First-principles data

one adsorbed P atom on an Rh(100) substrate by r2SCAN+rVV10 (remark: the program warned about an electronic state) => shortest adatom–Rh bond length at the global-minimum site 2.28 Å, h$_{ad}$ at the global-minimum site (zero at the clean surface's outermost atom) 1.26 Å, Bader partial charge at the energetically preferred site 0.05 e, absolute value of the Hirshfeld-projected spin moment on the adatom, most stable site 0.00 Bohr magnetons